First-principles data

[r²SCAN+rVV10] C16H22Cl2N2O6PdS2 (P-1): formation enthalpy = -0.34 eV atom⁻¹
[r2SCAN] monoclinic Au₃GaSn (C2/m): formation enthalpy = -0.10 eV atom⁻¹